DFT results

Within r2SCAN, strontium zinc oxysulfide [P6₃mc] is found to have a Sr-projected mean phonon frequency of 136 1/cm, a Zn-projected mean phonon frequency of 152 1/cm, an O-projected mean phonon frequency of 396 1/cm and a S-projected mean phonon frequency of 230 1/cm.
Within r2SCAN+rVV10, GaGeSe3 [P-31m] is found to have a Ga-projected mean phonon frequency of 127 1/cm, a Ge-projected mean phonon frequency of 209 1/cm and a Se-projected mean phonon frequency of 143 1/cm.
Within r2SCAN, RhAlBiO₆ [P3̄1c] is found to have an average phonon frequency ⟨ω⟩ of 382 1/cm, an equivalent Debye temperature for the first phonon frequency moment of 733 K, a maximum phonon gap of 57 1/cm, a zero-point energy correction of 71.0 meV per atom and a specific heat at constant volume at 298 K of 0.383 J/(g K).
Ru₂MgBa₃O₉ [P3̄m1] was studied in r2SCAN, where its Ba-projected mean phonon frequency equals 115 1/cm, its Mg-projected mean phonon frequency equals 290 1/cm, its Ru-projected mean phonon frequency equals 261 1/cm and its O-projected mean phonon frequency equals 398 1/cm.
AlYBa₂S₅ [Cmc2₁] was studied in r2SCAN+rVV10, where its Ba-projected mean phonon frequency equals 91 1/cm, its Y-projected mean phonon frequency equals 152 1/cm, its Al-projected mean phonon frequency equals 311 1/cm and its S-projected mean phonon frequency equals 224 1/cm.
Within r2SCAN, NpNiBaS₃ [Cmcm] is found to have an average phonon frequency ⟨ω⟩ of 172 1/cm, an equivalent Debye temperature for the first phonon frequency moment of 331 K, a maximum phonon gap of 67 1/cm, a zero-point energy correction of 32.1 meV per atom and a specific heat at constant volume at 298 K of 0.264 J/(g K).
Al₂InSb₃ [Cc] was studied in r2SCAN+rVV10, where its In-projected mean phonon frequency equals 117 1/cm, its Al-projected mean phonon frequency equals 275 1/cm and its Sb-projected mean phonon frequency equals 122 1/cm.
Co₂Y₃Ge₃ [Cmcm] was studied in r2SCAN, where its Y-projected mean phonon frequency equals 143 1/cm, its Co-projected mean phonon frequency equals 166 1/cm and its Ge-projected mean phonon frequency equals 168 1/cm.
Within r2SCAN, V3B4 [Immm] is found to have a V-projected mean phonon frequency of 310 1/cm and a B-projected mean phonon frequency of 655 1/cm.
Within r2SCAN, MoMg₃N₃ [Cmcm] is found to have an average phonon frequency ⟨ω⟩ of 364 1/cm, an equivalent Debye temperature for the first phonon frequency moment of 698 K, a maximum phonon gap of 46 1/cm, a zero-point energy correction of 67.6 meV per atom and a specific heat at constant volume at 298 K of 0.634 J/(g K).
Within r2SCAN, FeMn₅ [Cmmm] is found to have a Mn-projected mean phonon frequency of 185 1/cm and a Fe-projected mean phonon frequency of 200 1/cm.
stannite-type CoCu₂SiS₄ was studied in r2SCAN, where its Cu-projected mean phonon frequency equals 126 1/cm, its Co-projected mean phonon frequency equals 168 1/cm, its Si-projected mean phonon frequency equals 369 1/cm and its S-projected mean phonon frequency equals 288 1/cm.
scheelite-type potassium perruthenate was studied in r2SCAN, where its average phonon frequency ⟨ω⟩ equals 324 1/cm, its equivalent Debye temperature for the first phonon frequency moment equals 622 K, its maximum phonon gap equals 468 1/cm, its zero-point energy correction equals 60.3 meV per atom and its specific heat at constant volume at 298 K equals 0.576 J/(g K).
Within r2SCAN, Gd4Zr3O12 [P-1] is found to have a Gd-projected mean phonon frequency of 142 1/cm, a Zr-projected mean phonon frequency of 219 1/cm and an O-projected mean phonon frequency of 412 1/cm.
Nb₂BaN₄ [Cc] was studied in r2SCAN, where its Ba-projected mean phonon frequency equals 86 1/cm, its Nb-projected mean phonon frequency equals 253 1/cm and its N-projected mean phonon frequency equals 486 1/cm.
Within r2SCAN+rVV10, ordered Mg₀.₅Cd₀.₅Te [R3m] is found to have a Mg-projected mean phonon frequency of 227 1/cm, a Cd-projected mean phonon frequency of 95 1/cm and a Te-projected mean phonon frequency of 100 1/cm.
Within r2SCAN+U, SrNi₂As₂O₈ [R3̄] is found to have a Sr-projected mean phonon frequency of 80 1/cm, a Ni-projected mean phonon frequency of 232 1/cm, an As-projected mean phonon frequency of 331 1/cm and an O-projected mean phonon frequency of 463 1/cm.
VZn₂O₄ [C2/m] was studied in r2SCAN+U, where its Zn-projected mean phonon frequency equals 178 1/cm, its V-projected mean phonon frequency equals 290 1/cm and its O-projected mean phonon frequency equals 439 1/cm.
C₄H₆O₄ [P2₁/c] was studied in r2SCAN+rVV10, where its C-projected mean phonon frequency equals 910 1/cm, its H-projected mean phonon frequency equals 1673 1/cm and its O-projected mean phonon frequency equals 506 1/cm.
Within r2SCAN+rVV10, Na2HfCl6 [R-3] is found to have a Na-projected mean phonon frequency of 156 1/cm, a Hf-projected mean phonon frequency of 119 1/cm and a Cl-projected mean phonon frequency of 175 1/cm.
Within r2SCAN, Na2Zn(PO4)(OH) [P21/c] is found to have a Na-projected mean phonon frequency of 189 1/cm, a Zn-projected mean phonon frequency of 186 1/cm, a H-projected mean phonon frequency of 1711 1/cm, a P-projected mean phonon frequency of 634 1/cm and an O-projected mean phonon frequency of 477 1/cm.
Within r2SCAN+U, ordered Na₁.₅Li₁.₅FeF₆ [Ia3̄d] is found to have a Na-projected mean phonon frequency of 169 1/cm, a Li-projected mean phonon frequency of 457 1/cm, a Fe-projected mean phonon frequency of 282 1/cm and a F-projected mean phonon frequency of 280 1/cm.
Within r2SCAN, HgCu₂O₄ [I4₁/amd] is found to have a Cu-projected mean phonon frequency of 273 1/cm, a Hg-projected mean phonon frequency of 68 1/cm and an O-projected mean phonon frequency of 447 1/cm.
Within r2SCAN, In₂Sr₂O₅ [C2/m] is found to have a Sr-projected mean phonon frequency of 151 1/cm, an In-projected mean phonon frequency of 167 1/cm and an O-projected mean phonon frequency of 367 1/cm.
γ′-V2O5 [Pnma] was studied in r2SCAN, where its V-projected mean phonon frequency equals 373 1/cm and its O-projected mean phonon frequency equals 429 1/cm.
Within r2SCAN+rVV10, Tl2SiS3 [P-1] is found to have a Tl-projected mean phonon frequency of 42 1/cm, a Si-projected mean phonon frequency of 385 1/cm and a S-projected mean phonon frequency of 225 1/cm.
Within r2SCAN+U, VYF₅ [C2/c] is found to have an Y-projected mean phonon frequency of 198 1/cm, a V-projected mean phonon frequency of 271 1/cm and a F-projected mean phonon frequency of 275 1/cm.
Within r2SCAN, indium gallium zinc oxide [R3m] is found to have a Zn-projected mean phonon frequency of 187 1/cm, an In-projected mean phonon frequency of 173 1/cm, a Ga-projected mean phonon frequency of 246 1/cm and an O-projected mean phonon frequency of 453 1/cm.
Within r2SCAN+U, V₄CaO₁₀ [Pmm2] is found to have a Ca-projected mean phonon frequency of 208 1/cm, a V-projected mean phonon frequency of 365 1/cm and an O-projected mean phonon frequency of 443 1/cm.
KInC₂O₆ [R3̄] was studied in r2SCAN, where its K-projected mean phonon frequency equals 134 1/cm, its In-projected mean phonon frequency equals 164 1/cm, its C-projected mean phonon frequency equals 1007 1/cm and its O-projected mean phonon frequency equals 512 1/cm.
Within r2SCAN, Cu₂Tm₂O₅ [Pna2₁] is found to have a Tm-projected mean phonon frequency of 135 1/cm, a Cu-projected mean phonon frequency of 206 1/cm and an O-projected mean phonon frequency of 425 1/cm.
Within r2SCAN, cesium hydrogen sulfate [P2₁/c] is found to have a Cs-projected mean phonon frequency of 57 1/cm, a H-projected mean phonon frequency of 1629 1/cm, a S-projected mean phonon frequency of 666 1/cm and an O-projected mean phonon frequency of 485 1/cm.